{"formula": "hydroxylated monoclinic HfO2(-111), with 2.3 terminal OH, 2.3 bridging OH and 2.3 H2O per nm²", "case": "etch step *Hf + *OH + HI(g) → *Hf-I + H2O(g) (HI turning OH into H2O), 1.31 nm² cell", "xc": "r2SCAN+rVV10", "new Hf–I bond length in the product [Å]": 3.05}